Computed values

Task: estimate the PET-MAD-S 1.6 (machine-learned potential) result for TiWAl6 (P4/mmm).
Answer: mean atomic volume 15.1 A^3/atom

Q: What does DFT-PBEsol give for Na5Cl4Br (R-3m) (under biaxial strain of +1.2% in the (11-20) plane)?
A: The mean atomic volume is 23.2 A^3/atom.